Relaxed structures from a DFT study of an O vacancy near the interface of SiO2 on GaN(1-100)

They can include metastable forms and reference structures, such as a clean host or a free molecule. Learned potentials proposed many of the starting structures, and made any amorphous part.

A periodic cell (Ga80H4N80O69Si35), relaxed in r2SCAN:
268
Lattice="12.7344 0 0 0 10.3688 0 -0.7418 0.9081 25.2844" pbc="T T T"
N 10.897 4.709 0.412
Ga 10.909 2.736 0.592
N 4.578 4.846 0.634
Ga 10.937 7.942 0.647
Ga 1.396 8.052 0.606
N 10.854 9.896 0.646
N 1.465 10.042 0.6
Ga 1.408 2.803 0.687
N 7.716 4.622 0.7
N 1.4 4.756 0.669
Ga 7.741 8.023 0.696
Ga 4.597 2.889 0.805
Ga 4.552 8.065 0.802
N 4.624 10.021 0.829
Ga 7.735 2.708 0.947
N 7.7 9.991 0.906
Ga 12.523 0.246 1.498
Ga 9.343 5.371 1.546
Ga 12.486 5.432 1.469
N 12.514 2.196 1.573
Ga 2.971 5.489 1.598
N 9.347 7.32 1.625
N 12.552 7.384 1.587
Ga 9.35 0.219 1.726
Ga 2.988 0.289 1.695
N 2.985 2.24 1.685
N 9.409 2.164 1.725
Ga 6.173 5.435 1.658
N 2.923 7.43 1.674
N 6.162 7.378 1.686
Ga 6.15 0.274 1.841
N 6.115 2.214 1.835
N 12.508 4.795 3.348
Ga 12.513 2.832 3.415
N 2.973 4.819 3.436
N 9.351 4.784 3.418
Ga 12.534 8.017 3.424
N 12.53 9.981 3.376
Ga 9.375 2.831 3.521
Ga 2.969 2.863 3.505
N 6.154 4.81 3.497
Ga 2.944 8.034 3.504
Ga 6.16 8.009 3.525
Ga 9.354 7.98 3.466
N 9.354 9.938 3.528
N 2.968 9.991 3.502
Ga 6.151 2.861 3.61
N 6.15 9.958 3.614
Ga 1.354 5.439 4.342
Ga 10.95 5.43 4.345
Ga 10.966 0.233 4.384
Ga 1.355 0.259 4.375
N 1.359 2.215 4.38
N 7.778 2.197 4.448
N 10.964 2.19 4.41
Ga 7.77 5.433 4.391
Ga 4.548 5.453 4.405
N 1.358 7.39 4.415
N 4.541 7.398 4.428
N 7.765 7.377 4.421
N 10.96 7.379 4.389
Ga 7.772 0.238 4.458
Ga 4.541 0.258 4.463
N 4.539 2.212 4.46
Ga 1.364 2.847 6.219
Ga 10.942 2.842 6.236
N 1.367 4.802 6.194
N 4.558 4.806 6.242
N 7.76 4.798 6.231
N 10.941 4.798 6.197
Ga 10.958 8.021 6.234
N 1.37 9.985 6.218
N 10.953 9.975 6.228
Ga 7.768 2.844 6.271
Ga 4.554 2.853 6.276
Ga 1.373 8.029 6.253
Ga 4.546 8.029 6.271
Ga 7.758 8.022 6.26
N 4.546 9.979 6.28
N 7.759 9.973 6.282
N 2.951 2.206 7.147
Ga 2.952 5.442 7.147
Ga 9.358 5.435 7.144
Ga 12.522 5.439 7.149
N 6.165 2.207 7.164
N 9.358 2.205 7.183
N 12.52 2.203 7.154
Ga 6.162 5.44 7.156
N -0.197 7.391 7.205
N 2.953 7.395 7.207
N 6.148 7.391 7.173
N 9.366 7.387 7.155
Ga -0.203 10.617 7.164
Ga 2.949 10.62 7.171
Ga 6.15 10.619 7.171
Ga 9.364 10.618 7.161
Ga 2.962 2.845 8.97
Ga -0.224 2.852 8.976
Ga 6.168 2.857 8.991
Ga 9.343 2.85 9.02
N -0.214 4.809 8.992
N 2.955 4.803 8.981
N 6.163 4.81 8.996
N 9.353 4.799 8.982
Ga 6.14 8.028 9.014
Ga 9.369 8.035 8.985
N -0.201 9.977 8.999
N 2.957 9.979 9.001
N 6.143 9.978 8.996
N 9.353 9.99 8.996
Ga -0.177 8.029 9.06
Ga 2.957 8.035 9.064
N 1.366 2.18 9.848
N 4.572 2.189 9.859
N 10.934 2.217 9.94
Ga 7.771 5.425 9.921
Ga 10.926 5.432 9.934
Ga 1.38 5.47 9.928
Ga 4.548 5.453 9.903
N 7.766 7.379 9.864
N 10.95 7.386 9.947
Ga 4.548 10.598 9.928
Ga 7.736 10.642 9.883
Ga 10.949 10.627 9.913
N 7.741 2.228 9.956
N 4.548 7.404 9.993
Ga 1.383 10.585 9.955
N 1.402 7.415 10.087
Ga 1.364 2.885 11.61
Ga 4.569 2.864 11.647
Ga 7.772 8.062 11.648
N 1.348 4.841 11.732
N 4.568 4.814 11.704
N 7.717 10.008 11.688
N 10.952 9.983 11.733
Ga 7.712 2.86 11.816
Ga 10.94 2.871 11.773
N 7.797 4.8 11.772
N 10.889 4.817 11.779
Ga 10.954 8.035 11.765
N 1.398 9.947 11.79
N 4.52 9.97 11.758
Ga 4.556 8.021 11.866
Ga 1.427 8.011 12.026
N 2.952 2.263 12.495
N -0.158 2.18 12.62
N 9.338 2.174 12.649
Ga 6.166 5.416 12.621
N 6.252 7.367 12.617
Ga 9.326 10.609 12.601
N 6.085 2.173 12.749
Ga -0.24 5.41 12.706
N 9.323 7.447 12.652
Ga -0.199 10.569 12.713
Ga 6.127 10.569 12.691
Ga 9.338 5.462 12.8
Ga 2.96 10.665 12.762
Ga 2.97 5.259 12.854
N -0.25 7.352 12.889
N 3.094 7.312 13.135
H 9.368 2.46 13.63
Si 2.895 3.169 14.016
Si 0.026 2.862 14.228
O -0.296 4.426 14.237
O 6.15 4.485 14.182
O 6.087 9.559 14.217
O 9.178 9.798 14.2
Si 5.778 2.942 14.331
Si 6.378 7.986 14.268
Si 9.227 8.201 14.262
O -0.22 9.627 14.285
H 2.904 10.371 14.25
Si 12.156 8.082 14.503
O 9.452 5.04 14.573
O 1.552 2.64 14.759
O 4.228 2.736 14.803
Si 3.632 7.429 14.881
O 7.838 7.625 14.899
O 10.614 7.765 14.949
O 5.225 7.092 14.966
O 11.735 1.934 15.059
O 6.548 2.148 15.479
O 0.195 7.352 15.714
O 3.603 8.851 15.695
O 2.915 6.293 15.808
Si 9.355 4.691 16.138
O 7.904 4.086 16.477
Si 11.386 2.284 16.594
O 10.399 3.53 16.565
Si 7.244 2.679 16.833
O 8.218 1.442 17.122
O 9.58 5.846 17.244
O 0.037 2.696 17.301
Si 0.111 7.526 17.339
Si 3.873 9.102 17.294
O 10.761 1.015 17.371
Si 2.803 6.322 17.453
O 0.404 9.102 17.561
O 2.789 10.243 17.685
O 1.255 6.507 17.876
O 3.629 7.628 17.945
O 5.276 9.57 17.986
O 6.328 2.969 18.116
O 11.498 7.219 18.15
Si 9.351 1.068 18.172
O 3.42 5.011 18.159
Si 1.42 9.926 18.493
Si 10.12 6.509 18.608
Si 0.428 2.448 18.845
O 9.029 10.029 18.821
O 0.769 0.893 19.081
O 8.965 7.51 19.123
O 1.669 3.367 19.165
O 9.418 2.25 19.283
O 4.18 2.767 19.438
Si 3.115 3.966 19.372
Si 5.767 2.529 19.555
Si 5.63 9.81 19.581
O 1.819 8.926 19.674
O 6.074 0.976 19.818
O 11.954 2.908 19.792
Si 8.557 8.884 19.84
O 10.432 5.58 19.924
O 6.937 8.938 20.03
Si 10.572 2.381 20.419
O 4.3 9.546 20.494
O 6.416 3.369 20.788
O 3.115 4.658 20.821
Si 2.912 8.753 20.834
O 10.841 0.892 20.948
O 3.324 7.216 20.932
O 8.158 5.331 21.15
O 5.474 5.78 21.218
O 9.411 9.067 21.225
Si 9.757 5.071 21.318
O 10.06 3.483 21.477
Si 3.879 5.861 21.539
Si 6.697 4.765 21.554
O 12.056 8.99 21.774
Si 10.697 9.895 21.797
O 2.062 9.163 22.136
O 10.345 5.757 22.701
Si 0.582 9.301 22.787
O 3.486 5.779 23.119
O 0.316 10.889 23.109
O 6.712 4.679 23.178
O 10.528 10.419 23.312
O 2.633 0.899 23.845
O 8.214 11.052 23.824
O 8.274 6.617 23.942
O 5.431 11.083 23.889
Si 9.88 6.468 24.096
O 5.632 6.824 24.122
O 0.554 8.441 24.152
Si 9.75 1.04 24.286
Si 1.098 1.299 24.26
Si 6.904 5.863 24.254
O 10.1 2.605 24.361
O 0.792 2.863 24.366
Si 4.041 6.626 24.369
O 10.448 7.928 24.363
Si 6.865 1.178 24.548
Si 4.033 1.312 24.503
O 4.079 2.908 24.545
O 3.477 8.107 24.516
H 7.043 8.735 24.472
O 6.958 2.751 24.669
H 0.692 6.003 24.987

A periodic cell (Ga80H4N80O69Si35, charge +1, net moment 1 μB), relaxed in r2SCAN:
268
Lattice="12.7344 0 0 0 10.3688 0 -0.7418 0.9081 25.2844" pbc="T T T"
N 10.898 4.706 0.421
Ga 10.908 2.733 0.597
N 4.575 4.838 0.632
Ga 10.938 7.937 0.648
Ga 1.397 8.043 0.599
N 10.856 9.891 0.644
N 1.465 10.034 0.602
Ga 1.408 2.795 0.691
N 7.717 4.618 0.713
N 1.4 4.748 0.675
Ga 7.742 8.016 0.7
Ga 4.596 2.881 0.806
Ga 4.551 8.057 0.801
N 4.623 10.012 0.834
Ga 7.735 2.703 0.949
N 7.7 9.983 0.913
Ga 12.523 0.238 1.495
Ga 12.486 5.426 1.472
N 12.514 2.189 1.58
Ga 9.345 5.366 1.552
Ga 2.971 5.481 1.597
N 9.349 7.314 1.632
N 12.554 7.378 1.59
Ga 9.351 0.212 1.723
Ga 2.987 0.281 1.695
N 2.985 2.232 1.693
N 9.409 2.158 1.732
Ga 6.17 5.428 1.659
N 2.921 7.422 1.677
N 6.16 7.37 1.691
Ga 6.15 0.267 1.842
N 6.114 2.207 1.841
Ga 12.515 2.825 3.418
N 2.976 4.812 3.443
N 9.354 4.777 3.43
N 12.511 4.788 3.357
Ga 12.537 8.009 3.424
N 12.533 9.973 3.381
Ga 9.377 2.824 3.524
Ga 2.971 2.856 3.508
N 6.155 4.803 3.505
Ga 2.945 8.026 3.503
Ga 6.161 8.002 3.525
Ga 9.357 7.973 3.466
N 9.358 9.931 3.531
N 2.97 9.983 3.509
Ga 6.152 2.854 3.612
N 6.152 9.95 3.621
Ga 1.357 5.431 4.343
Ga 10.953 5.422 4.35
Ga 10.969 0.226 4.382
Ga 1.357 0.252 4.374
N 1.361 2.208 4.391
N 10.967 2.183 4.421
Ga 4.55 5.445 4.407
Ga 7.773 5.425 4.393
N 1.36 7.382 4.423
N 4.542 7.39 4.435
N 7.768 7.369 4.427
N 10.964 7.372 4.397
Ga 4.543 0.25 4.462
Ga 7.776 0.231 4.453
N 4.54 2.204 4.471
N 7.779 2.19 4.457
Ga 1.368 2.84 6.223
Ga 10.946 2.835 6.24
N 1.372 4.795 6.206
N 7.766 4.791 6.244
N 10.947 4.791 6.212
Ga 10.961 8.012 6.234
N 1.374 9.977 6.228
N 10.957 9.967 6.234
Ga 4.558 2.847 6.28
Ga 7.772 2.838 6.274
N 4.562 4.8 6.254
Ga 1.375 8.02 6.253
Ga 4.551 8.021 6.27
Ga 7.765 8.014 6.257
N 4.55 9.972 6.289
N 7.767 9.966 6.284
Ga 2.957 5.436 7.149
N -0.21 2.196 7.169
N 2.955 2.199 7.165
N 6.168 2.202 7.18
N 9.361 2.199 7.196
Ga -0.207 5.432 7.155
Ga 6.168 5.433 7.158
Ga 9.364 5.428 7.152
N -0.194 7.383 7.216
N 2.957 7.39 7.218
N 6.154 7.383 7.177
N 9.371 7.38 7.165
Ga -0.203 10.611 7.158
Ga 2.953 10.614 7.166
Ga 6.161 10.614 7.158
Ga 9.369 10.612 7.16
Ga -0.222 2.849 8.983
Ga 2.966 2.843 8.977
Ga 9.346 2.847 9.025
Ga 6.176 2.857 8.998
N -0.204 4.803 9.012
N 2.963 4.797 8.996
N 6.173 4.806 9.012
N 9.363 4.795 9.003
Ga 6.154 8.017 9.007
Ga 9.376 8.027 8.987
N -0.203 9.967 9.007
N 2.964 9.976 9.019
N 6.163 9.97 8.991
N 9.359 9.983 9.003
Ga -0.178 8.014 9.06
Ga 2.962 8.024 9.065
N 1.371 2.183 9.878
N 4.577 2.193 9.89
Ga 4.558 5.442 9.903
Ga 7.782 5.422 9.934
Ga 1.39 5.457 9.937
N 7.773 7.376 9.876
Ga 1.368 10.594 9.919
Ga 4.584 10.607 9.88
Ga 7.749 10.642 9.881
Ga 10.947 10.623 9.915
N 7.743 2.227 9.976
N 10.938 2.211 9.952
Ga 10.937 5.426 9.952
N 4.559 7.393 9.992
N 10.955 7.38 9.961
N 1.405 7.402 10.097
Ga 1.354 2.899 11.64
Ga 4.581 2.875 11.676
N 4.572 4.807 11.729
Ga 7.784 8.058 11.655
N 4.595 9.947 11.737
N 7.729 10.008 11.69
N 10.955 9.971 11.74
Ga 7.721 2.865 11.83
Ga 10.934 2.871 11.775
N 1.376 4.832 11.767
N 7.807 4.801 11.797
N 10.913 4.814 11.81
Ga 4.59 7.991 11.848
Ga 10.954 8.019 11.776
N 1.373 9.914 11.798
Ga 1.414 7.967 12.023
Ga 2.992 10.586 12.441
N 2.945 2.171 12.463
N -0.161 2.168 12.629
Ga 6.181 5.421 12.644
N 6.262 7.368 12.632
Ga 9.334 10.609 12.604
N 9.34 2.172 12.66
N 9.325 7.448 12.67
Ga -0.228 10.567 12.724
Ga 6.182 10.584 12.711
N 6.077 2.183 12.793
Ga 2.991 5.316 12.844
Ga -0.223 5.396 12.756
Ga 9.355 5.465 12.823
N -0.25 7.344 12.912
N 3.098 7.426 13.095
H 9.383 2.449 13.644
Si 2.91 2.09 14.179
Si 0.005 2.815 14.245
O 6.142 4.509 14.213
O 6.074 9.574 14.224
O 9.151 9.811 14.203
H 3.093 0.535 14.314
O -0.153 4.397 14.277
Si 6.37 7.999 14.284
Si 9.22 8.214 14.276
O -0.171 9.634 14.294
Si 5.758 2.977 14.364
Si 12.162 8.095 14.523
O 9.556 5.064 14.59
O 1.489 2.394 14.805
O 4.165 2.837 14.775
Si 3.604 7.481 14.852
O 7.83 7.634 14.91
O 11.627 1.966 15.041
O 5.194 7.132 14.971
O 10.615 7.81 14.96
O 6.423 2.168 15.561
O 3.563 8.94 15.613
O 0.182 7.365 15.736
O 2.859 6.357 15.76
Si 9.387 4.707 16.153
O 7.936 4.056 16.367
Si 11.368 2.289 16.608
O 10.447 3.586 16.645
Si 7.243 2.706 16.851
O 8.199 1.451 17.107
Si 3.841 9.154 17.239
O 0.068 2.624 17.255
O 9.521 5.866 17.265
O 10.733 1.02 17.366
Si 2.778 6.357 17.411
Si 0.084 7.542 17.363
O 0.357 9.123 17.581
O 2.735 10.278 17.621
O 1.244 6.534 17.883
O 3.615 7.67 17.86
O 5.236 9.623 17.941
O 3.411 5.049 18.104
Si 9.324 1.066 18.17
O 6.412 3.079 18.166
O 11.467 7.215 18.151
Si 1.401 9.941 18.491
Si 10.089 6.514 18.63
Si 0.438 2.451 18.822
O 9.006 10.016 18.787
O 0.783 0.906 19.114
O 1.672 3.391 19.115
O 8.938 7.51 19.152
O 9.392 2.239 19.288
Si 3.114 4.008 19.327
O 4.196 2.822 19.379
Si 5.609 9.849 19.542
Si 5.778 2.573 19.557
O 1.844 8.923 19.637
O 11.933 2.924 19.72
O 6.072 1.01 19.755
Si 8.528 8.899 19.836
O 10.422 5.581 19.933
O 6.905 8.964 19.995
Si 10.577 2.382 20.396
O 4.284 9.605 20.463
O 6.393 3.355 20.837
O 3.11 4.705 20.773
Si 2.919 8.777 20.82
O 10.873 0.895 20.917
O 3.376 7.255 20.922
O 8.16 5.304 21.168
O 5.486 5.779 21.222
O 9.386 9.107 21.214
Si 9.761 5.059 21.33
O 10.086 3.474 21.471
Si 3.891 5.881 21.524
Si 6.696 4.758 21.58
O 12.043 8.991 21.767
Si 10.692 9.91 21.781
O 2.047 9.17 22.11
O 10.345 5.747 22.712
Si 0.572 9.301 22.778
O 3.487 5.786 23.102
O 0.31 10.887 23.109
O 6.705 4.678 23.201
O 10.524 10.438 23.293
O 2.631 0.886 23.848
O 8.211 11.044 23.83
O 5.429 11.071 23.894
O 8.275 6.615 23.953
Si 9.881 6.465 24.103
O 5.63 6.826 24.136
O 0.555 8.44 24.143
Si 9.746 1.041 24.283
Si 1.097 1.292 24.26
Si 6.903 5.867 24.268
O 10.092 2.606 24.367
O 0.794 2.856 24.371
Si 4.037 6.622 24.364
O 10.451 7.925 24.366
Si 4.031 1.302 24.505
O 4.076 2.898 24.548
O 3.468 8.1 24.518
H 7.048 8.727 24.478
Si 6.861 1.169 24.552
O 6.954 2.741 24.675
H 0.691 5.992 24.992

A periodic cell (Ga80H4N80O69Si35, charge +2), relaxed in r2SCAN:
268
Lattice="12.7344 0 0 0 10.3688 0 -0.7418 0.9081 25.2844" pbc="T T T"
N 10.899 4.69 0.42
Ga 10.911 2.719 0.591
N 4.577 4.82 0.636
Ga 10.941 7.924 0.631
Ga 1.397 8.04 0.58
N 10.857 9.879 0.639
N 1.463 10.031 0.601
Ga 1.411 2.79 0.698
N 7.717 4.612 0.715
N 1.403 4.741 0.677
Ga 7.742 8.004 0.695
Ga 4.597 2.867 0.808
Ga 4.55 8.037 0.779
N 4.621 9.995 0.83
Ga 7.735 2.694 0.95
N 7.7 9.967 0.913
Ga 12.523 0.231 1.489
Ga 9.348 5.357 1.546
Ga 12.487 5.42 1.464
N 12.515 2.181 1.585
Ga 2.975 5.474 1.593
N 9.354 7.304 1.626
N 12.557 7.372 1.582
Ga 9.352 0.202 1.716
Ga 2.987 0.27 1.69
N 9.411 2.148 1.733
N 2.987 2.222 1.701
Ga 6.169 5.418 1.655
N 2.921 7.416 1.67
N 6.157 7.359 1.686
Ga 6.149 0.254 1.836
N 6.116 2.195 1.846
Ga 12.521 2.823 3.416
N 2.983 4.809 3.448
N 9.363 4.773 3.432
N 12.52 4.786 3.36
Ga 12.544 8.006 3.413
N 12.539 9.97 3.384
Ga 9.384 2.82 3.521
Ga 2.978 2.853 3.509
N 6.162 4.799 3.509
Ga 2.95 8.023 3.493
Ga 6.165 7.997 3.515
Ga 9.364 7.97 3.456
N 9.364 9.928 3.531
N 2.975 9.98 3.512
Ga 6.159 2.85 3.611
N 6.157 9.946 3.623
Ga 1.365 5.431 4.34
Ga 10.962 5.422 4.344
Ga 7.783 0.231 4.446
Ga 10.974 0.226 4.375
Ga 1.363 0.252 4.369
N 1.368 2.208 4.401
N 10.974 2.183 4.428
Ga 4.558 5.445 4.403
Ga 7.781 5.425 4.387
N 1.367 7.382 4.424
N 4.548 7.39 4.437
N 7.774 7.369 4.424
N 10.971 7.372 4.396
Ga 4.55 0.249 4.457
N 4.548 2.204 4.481
N 7.787 2.19 4.464
Ga 1.38 2.846 6.224
Ga 10.957 2.841 6.24
N 1.387 4.801 6.218
N 7.78 4.798 6.249
N 10.963 4.797 6.218
Ga 1.385 8.027 6.247
Ga 7.777 8.021 6.246
Ga 10.97 8.02 6.225
N 1.385 9.983 6.234
N 10.965 9.974 6.238
Ga 7.786 2.844 6.273
Ga 4.571 2.853 6.281
N 4.576 4.806 6.264
Ga 4.563 8.027 6.263
N 4.563 9.978 6.295
N 7.779 9.973 6.287
Ga 2.973 5.446 7.146
Ga 9.38 5.44 7.146
Ga -0.196 10.622 7.15
Ga 6.176 0.256 7.151
N -0.196 2.207 7.183
N 2.97 2.208 7.18
N 6.181 2.213 7.194
N 9.373 2.21 7.207
Ga -0.194 5.441 7.152
Ga 6.186 5.443 7.15
N -0.183 7.392 7.218
N 2.968 7.399 7.225
N 6.167 7.392 7.18
N 9.381 7.392 7.168
Ga 2.966 10.623 7.159
Ga 9.379 10.624 7.159
Ga -0.209 2.862 8.99
Ga 2.989 2.856 8.982
Ga 6.201 2.869 9.005
Ga 9.363 2.865 9.029
N -0.185 4.817 9.033
N 2.99 4.813 9.018
N 6.201 4.821 9.023
N 9.388 4.814 9.004
Ga -0.176 8.032 9.049
Ga 6.181 8.036 8.997
Ga 9.388 8.05 8.982
N -0.196 9.984 9.01
N 2.981 9.992 9.031
N 6.183 9.987 8.996
N 9.37 10.005 9.013
Ga 2.978 8.038 9.058
N 1.395 2.207 9.899
N 4.596 2.216 9.919
Ga 1.401 5.47 9.919
Ga 4.602 5.458 9.883
Ga 7.816 5.452 9.929
N 7.789 7.405 9.888
Ga 1.372 10.618 9.894
Ga 4.611 10.63 9.866
Ga 10.955 10.648 9.92
Ga 7.764 10.668 9.894
N 10.956 2.236 9.968
N 7.76 2.251 9.996
Ga 10.949 5.453 9.957
N 4.578 7.406 9.996
N 10.966 7.406 9.969
N 1.417 7.412 10.098
Ga 1.391 2.891 11.669
Ga 4.607 2.864 11.716
Ga 7.807 8.101 11.663
N 7.733 10.052 11.712
Ga 7.747 2.9 11.847
Ga 10.955 2.904 11.787
N 1.43 4.846 11.814
N 4.617 4.82 11.769
N 7.85 4.835 11.786
N 10.944 4.848 11.82
Ga 4.644 8.038 11.828
Ga 10.952 8.059 11.778
N 1.373 9.942 11.8
N 4.622 9.976 11.752
N 10.966 10.011 11.752
Ga 1.379 8.014 11.989
Ga 3 10.635 12.335
N 2.968 2.148 12.53
Ga 3.041 5.51 12.531
N -0.131 2.222 12.646
N 6.282 7.411 12.642
Ga 9.347 10.649 12.62
N 9.364 2.211 12.68
Ga 6.263 5.476 12.657
N 9.335 7.479 12.686
Ga -0.227 10.626 12.739
Ga -0.22 5.452 12.775
Ga 6.203 10.637 12.763
N 6.099 2.248 12.854
Ga 9.382 5.491 12.852
N -0.242 7.393 12.909
N 3.113 7.375 13.061
H 9.401 2.49 13.664
O 6.392 4.598 14.24
O 9.14 9.845 14.213
Si 3.008 2.242 14.279
Si 0.046 2.891 14.262
O -0.107 4.475 14.287
Si 6.372 8.029 14.306
Si 9.224 8.249 14.292
O 6.056 9.599 14.251
O -0.163 9.691 14.297
Si 5.755 3.153 14.387
O 4.111 3.393 14.517
Si 12.17 8.154 14.525
O 9.595 5.1 14.617
H 3.473 0.903 14.737
O 1.54 2.527 14.815
Si 3.595 7.446 14.841
O 7.832 7.667 14.923
O 11.658 2.042 15.029
O 5.189 7.134 14.962
O 10.628 7.858 14.966
O 2.827 6.26 15.643
O 3.481 8.904 15.561
O 6.098 2.271 15.674
O 0.216 7.431 15.716
O 8.194 3.592 16.172
Si 9.439 4.614 16.153
Si 11.38 2.307 16.61
O 10.725 3.769 16.682
Si 7.158 2.599 16.871
O 10.484 1.09 17.14
O 7.862 1.205 17.233
Si 3.729 9.083 17.212
O 0.087 2.337 17.318
O 9.208 5.698 17.328
Si 2.697 6.253 17.311
Si -0.012 7.44 17.344
O 2.563 10.14 17.589
O 3.553 7.558 17.75
O 1.169 6.425 17.8
O 0.176 8.989 17.773
O 11.32 6.979 17.942
O 5.115 9.58 17.897
O 3.298 4.922 17.975
Si 9.194 1.007 18.114
O 6.482 3.237 18.183
Si 9.95 6.403 18.591
Si 1.317 9.785 18.583
O 9.127 9.946 18.785
Si 0.436 2.284 18.9
O 8.873 7.465 19.133
O 9.343 2.21 19.198
O 1.692 3.211 19.165
O 0.76 0.746 19.281
Si 3.057 4.011 19.313
Si 5.829 2.636 19.549
O 4.257 2.961 19.471
Si 5.568 9.886 19.468
O 6.045 1.05 19.582
O 1.907 8.739 19.638
O 11.899 2.831 19.709
Si 8.512 8.871 19.813
O 10.373 5.541 19.914
O 6.884 9.019 19.908
Si 10.499 2.339 20.348
O 4.258 9.71 20.426
O 2.947 4.898 20.65
O 10.751 0.862 20.902
O 6.511 3.259 20.878
Si 2.96 8.808 20.858
O 3.583 7.372 21.119
O 8.133 5.32 21.182
O 5.435 5.606 21.189
O 9.341 9.042 21.216
Si 9.727 5.032 21.323
O 10.014 3.437 21.42
Si 3.872 5.87 21.532
Si 6.705 4.693 21.601
O 12.022 9.006 21.743
Si 10.637 9.876 21.772
O 2.018 9.254 22.075
O 10.332 5.701 22.706
Si 0.545 9.336 22.757
O 3.478 5.702 23.11
O 0.277 10.917 23.11
O 6.713 4.655 23.22
O 10.502 10.401 23.29
O 2.62 0.88 23.85
O 8.205 11.034 23.828
O 5.423 11.056 23.893
O 8.274 6.607 23.957
Si 9.881 6.44 24.093
O 5.617 6.8 24.117
O 0.551 8.463 24.117
Si 9.742 1.026 24.275
Si 1.089 1.298 24.258
Si 6.903 5.857 24.269
O 10.096 2.59 24.361
O 0.801 2.864 24.377
Si 4.026 6.58 24.352
O 10.464 7.896 24.357
Si 4.025 1.29 24.502
O 3.448 8.057 24.507
H 7.037 8.708 24.473
Si 6.856 1.155 24.551
O 4.076 2.885 24.552
O 6.948 2.725 24.683
H 0.696 5.975 24.991
